Ga (Cmce), Ge substituting for Ga, 1 in 32 / PET-OMAD-S (machine-learned potential) / energy of substitution: 0.24 eV
Ge2SSe (No. 31), I(S) defect, 1 in 8 / PET-MAD-S 1.6 (machine-learned potential) (remark: doubtful: it includes the strain energy of another functional's geometry) / energy of substitution: 0.74 eV
ilmenite NiTiO3 (R-3), Ga substituting for Ni, 1 in 8 / AM05 (remark: doubtful: it includes the strain energy of another functional's geometry) / energy of substitution: -2.48 eV
Au5Cd8 (No. 217), Zn(Au) defect (13-fold site), 1 in 10 / DFT-PBE (remark: doubtful) / energy of substitution: 0.24 eV
WC-type niobium(III) nitride, Ta(Nb) defect, 1 in 18 / DFT-r2SCAN / energy of substitution: -0.02 eV
Li4Au2GaPb (No. 160), Sn(Pb) defect, 1 in 4 / DFT-PBE / energy of substitution: -0.49 eV
Cu4InGa3O8 (No. 10), Hg(Cu) defect (site 1 of 2), 1 in 8 / r2SCAN+D3(BJ) / energy of substitution: 1.71 eV
alpha-tungstia (No. 130), Nb(W) defect, 1 in 8 / DFT-PBEsol (remark: doubtful) / energy of substitution: 0.32 eV
In3Al5P8 (Cm), Sb substituting for P (site 8 of 8), 1 in 16 / DFT-r2SCAN (remark: doubtful: it includes the strain energy of another functional's geometry) / energy of substitution: 1.17 eV
Sr2PbTiO6 (No. 99), Ta(Ti) defect, 1 in 4 / DFT-PBEsol (remark: doubtful: it includes the strain energy of another functional's geometry) / energy of substitution: -0.03 eV
NbWTe4 (No. 8), I(Te) defect (site 2 of 4), 1 in 24 / PET-OMat-S (machine-learned potential) (remark: doubtful: it includes the strain energy of another functional's geometry) / energy of substitution: -0.05 eV
WMoSe2Te2 (No. 187), P(Se) defect, 1 in 8 / MACE-MPA-0 (machine-learned potential) (remark: doubtful: it includes the strain energy of another functional's geometry) / energy of substitution: 1.26 eV